low-density a-InGaZnO4 (ρ = 5.24 g/cm³), In atom (bonded to 5 O; 3.00 Å from the defect) at an O vacancy holding one H (charge -1; as H on metal; the missing O was bonded to 2 Ga and 1 Zn; nearest metals Zn at 1.5 Å, Ga at 1.7 Å, Ga at 2.1 Å, In at 3.3 Å and In at 3.8 Å); LAK on r²SCAN geometries (remark: such values missed their lab check, which had only other elements; a learned potential made the glass; metals trap two of the electrons, and in HSE06 such forms are almost never as stable as charge +1; the sign means little, as η is near 1); quadrupole coupling C_Q of ¹¹⁵In -240 MHz
amorphous indium gallium zinc oxide with an atomic ratio of In:Ga:Zn = 10:1:1, In atom (bonded to 6 O; 2.51 Å from the defect) at interstitial H (charge +1; as a hydroxyl; nearest metals Zn at 2.2 Å, In at 2.5 Å, In at 2.6 Å, In at 2.7 Å and In at 2.9 Å); LAK on r²SCAN geometries (remark: such values missed their lab check, which had only other elements; a learned potential made the glass); quadrupole coupling C_Q of ¹¹⁵In 68 MHz
amorphous indium gallium zinc oxide with an atomic ratio of In:Ga:Zn = 2:1:1, In atom (bonded to 6 O; to 5 O without the defect; 3.08 Å from the defect) at an O vacancy (charge +2; the missing O was bonded to 1 In and 2 Ga; nearest metals Ga at 2.3 Å, In at 2.5 Å, Ga at 2.6 Å, In at 3.1 Å and In at 3.6 Å); HSE06 on r²SCAN geometries (remark: such values missed their lab check, which had only other elements; a learned potential made the glass); quadrupole coupling C_Q of ¹¹⁵In 260 MHz